Computed values

Formula	Space group	Functional	Remark	Result
Mn2CoH5	#107	r2SCAN+rVV10	-	largest altermagnetic splitting between spin-up and spin-down bands 0.42 eV; mean altermagnetic band splitting 0.125 eV; energy of the lowest non-altermagnetic order relative to the lowest altermagnetic order 38.0 meV per magnetic atom
CuMg3AlS5	P3m1	HSE06	-	formation energy per atom -1.3 eV per atom
Cs3MnO4	#11	r2SCAN+U	the magnetic order is undecided	largest site-resolved magnetic moment 1.55 μ_B; volume magnetization μ_0M 0.00 T; min(E_non-FM) − E_FM 0.0 meV per magnetic atom
bcc iron	#229	PBE	-	formation energy per atom 0.0 eV per atom
NaAl(CO3)2	R3	r2SCAN	-	formation energy per atom -2.1 eV per atom
CrTiO3	#5	PBEsol+DMFT at 600 K, paramagnetic	-	largest instantaneous local magnetic moment along one axis from DMFT 3.02 μ_B; largest persistent on-site moment along one axis in the paramagnetic DMFT solution 2.9 μ_B
Tl2HgSnTe4	#121	PBEsol, quasi-harmonic to first order	-	direction-averaged linear CTE at 300 K from PBEsol 27.7 ×10⁻⁶ K⁻¹; Grüneisen γ (PBEsol, 300 K) 1.60; (∂P/∂T)_V at 300 K from PBEsol 2.10 MPa/K
FePd10Al	#156	r2SCAN	-	formation energy per atom -0.3 eV per atom
EuYON	#129	r2SCAN	-	shear modulus G 91 GPa; Young's modulus 221 GPa
GdMgAg	P-62m	PBE	-	bulk modulus B 52 GPa
Li2BaRh2	#139	r2SCAN	-	formation energy per atom 0.1 eV per atom
BeMnO3	#70	r2SCAN+U	-	largest site-resolved magnetic moment 2.52 μ_B; volume magnetization μ_0M 0.00 T; min(E_non-FM) − E_FM -18 meV per magnetic atom